DFT results

At the HSE06 on r2SCAN geometries level, an O atom (bonded to 1 In and 2 Ga; 2.76 Å from the defect) at interstitial H (charge -1; as H on metal; nearest metals Zn at 1.7 Å, Ga at 1.9 Å, In at 3.0 Å, In at 3.3 Å and Zn at 3.4 Å) in InGaZnO4 in the amorphous state (remark: such values missed their lab check; a learned potential made the glass; usually not the lowest form at this charge) shows an electric quadrupole coupling constant C_Q of the O-17 nucleus of 6.08 MHz.